Calculated properties

We ran PBE0 on AsO16P2SbSc4 (Immm, No. 71) (remark: doubtful: it includes the strain energy of another functional's geometry) and found that its ΔH_mix relative to Sc2PSbO8 (Cmmm) and Sc2PAsO8 (Cmmm) is 3.872 meV/atom.